Simulation summary

Q: What does rev-vdW-DF2//r2SCAN+rVV10 give for the etch step (*O)3Si(OCH3) + HF(g) + H2O(g) → (*O)2SiF(OCH3) + *OH + H2O(g) (HF breaking the Si-O back bond, with H2O as the proton's relay) on single-silanol-terminated (101) surface of α-cristobalite SiO2 with a hydroxyl density of 4.9 nm⁻² (computational cell spanning 1.63 nm² in the surface plane) (remark: not checked against measurements)?
A: The simultaneous adsorption energy of both reactant molecules (below zero when bound) is -1.33 eV, the reaction energy from separated reactants to separated products is 0.40 eV and the ΔE_rxn (separated reactants → separated products, best site found) is -0.42 eV.

Task: estimate the r2SCAN+rVV10 result for the etch step (*Si)(*SiH)2Si(OH) + H2O(g) + H2O(g) → (*SiH)2Si(OH)2 + *SiH + H2O(g) (H2O breaking the Si-Si back bond, with a second H2O as the proton's relay) on H-terminated Si(110) (one H per surface Si atom) (computational cell spanning 1.25 nm² in the surface plane) (remark: not checked against measurements).
Answer: simultaneous adsorption energy of both reactant molecules (below zero when bound) -0.86 eV, reaction energy from separated reactants to separated products -0.53 eV, reaction energy from separated reactants to adsorbed products -1.01 eV and desorption energy of the gas-phase product 0.48 eV